DFT results

- elementary step H<sub>2</sub>O(ads) + I(ads) → HI(ads) + OH(ads) on tetragonal MoSi<sub>2</sub>(112) with Si termination: harmonic transition-state theory on RPBE//rev-vdW-DF2 log10 of the forward rate constant in s⁻¹ (200 °C, per site at unit coverages) 8.2, log10 of the forward rate constant in s⁻¹ (300 °C, per site at unit coverages) 8.8, log10 of the forward rate constant in s⁻¹ (400 °C, per site at unit coverages) 9.3, log10 of the backward rate constant in s⁻¹ (300 °C, per site at unit coverages) 11.1